| Formula | Space group | Theory | Mixing enthalpy with respect to C2221 In₂Ga₂AlSb₅ and C2221 In₂B₂AlSb₅ [meV per atom] |
|---|---|---|---|
| Al1 B1 Ga1 In2 Sb5 | C2, monoclinic | r²SCAN | -7.942 |